low-density a-InGaZnO4 (ρ = 4.75 g/cm³), Zn atom (bonded to 3 O; 2.67 Å from the defect) at interstitial H (charge -1; as a hydroxyl; nearest metals Ga at 2.4 Å, Zn at 2.7 Å, In at 2.7 Å, In at 2.9 Å and Ga at 2.9 Å); r2SCAN meta-GGA (remark: not checked against measurements; a learned potential made the glass; it may ionize in a larger cell; metals trap two of the electrons, and in HSE06 such forms are almost never as stable as charge +1; without the cell's charged background, about 0.2 eV higher per unit of positive charge; with the core hole its sign may differ); initial-state Zn 1s binding-energy shift (relative to its element's mean in the defect-free film): 0.23 eV; initial-state Zn 1s binding-energy shift (relative to the same atom without the defect): -0.28 eV